Simulation summary

When orthorhombic Tl2AgSrBr5 (Cmc21) is calculated with r²SCAN+rVV10, the nearest neighbours (Ag–Br) is 2.61 Å, the nearest neighbours (Sr–Br) is 3.01 Å and the nearest neighbours (Tl–Br) is 3.24 Å. We ran r²SCAN+U on rhombohedral Sr3InCrO6 (R-3c) and found that its nearest neighbours (Cr–O) is 2.02 Å, its nearest neighbours (In–O) is 2.22 Å and its nearest neighbours (Sr–O) is 2.51 Å. When trigonal CaAs2O6 (P-31m) is calculated with r2SCAN meta-GGA, the nearest neighbours (As–O) is 1.84 Å and the nearest neighbours (Ca–O) is 2.37 Å. We ran r²SCAN+rVV10 on tetradymite-type Hf2PTe2 (R-3m) and found that its nearest neighbours (Hf–P) is 2.62 Å and its nearest neighbours (Hf–Te) is 2.87 Å. When Ba2LaNbO6 (C2/m) is calculated with r2SCAN meta-GGA, the nearest neighbours (Nb–O) is 2.00 Å, the nearest neighbours (La–O) is 2.39 Å and the nearest neighbours (Ba–O) is 2.69 Å. When cubic SmH2 is calculated with r2SCAN meta-GGA, the nearest neighbours (Sm–H) is 2.33 Å. When wurtzite ZnS (P63mc) is calculated with r2SCAN meta-GGA, the nearest neighbours (Zn–S) is 2.33 Å. We ran r2SCAN meta-GGA on LaRuSi (P4/nmm) and found that its nearest neighbours (Ru–Si) is 2.42 Å and its nearest neighbours (La–Ru) is 3.10 Å. When tetragonal Tl3SbBr6 (P42/m) is calculated with r²SCAN+rVV10, the nearest neighbours (Sb–Br) is 2.79 Å and the nearest neighbours (Tl–Br) is 3.26 Å. When hexagonal CaNi (P63/mmc) is calculated with r²SCAN+rVV10, the nearest neighbours (Ni–Ni) is 2.26 Å and the nearest neighbours (Ca–Ni) is 2.95 Å. When BiAuS2 (Pm) is calculated with r²SCAN+rVV10, the nearest neighbours (Au–S) is 2.33 Å and the nearest neighbours (Bi–S) is 2.60 Å. We ran r2SCAN meta-GGA on RuRhZnSn (F-43m) and found that its nearest neighbours (Rh–Sn) is 2.68 Å, its nearest neighbours (Rh–Zn) is 2.68 Å and its nearest neighbours (Ru–Zn) is 2.68 Å. We ran r2SCAN meta-GGA on double perovskite Sr2ZnWO6 (P21/c) and found that its nearest neighbours (W–O) is 1.92 Å, its nearest neighbours (Zn–O) is 2.09 Å and its nearest neighbours (Sr–O) is 2.54 Å. We ran r²SCAN+rVV10 on monoclinic Mg3Te2Se (Cc) and found that its nearest neighbours (Mg–Se) is 2.58 Å and its nearest neighbours (Mg–Te) is 2.77 Å. We ran r2SCAN meta-GGA on monoclinic Mo3Al8 (C2/m) and found that its nearest neighbours (Mo–Al) is 2.54 Å and its nearest neighbours (Al–Al) is 2.65 Å. When monoclinic FeRe2O8 (C2/m) is calculated with r²SCAN+U+rVV10, the nearest neighbours (Re–O) is 1.71 Å and the nearest neighbours (Fe–O) is 2.05 Å.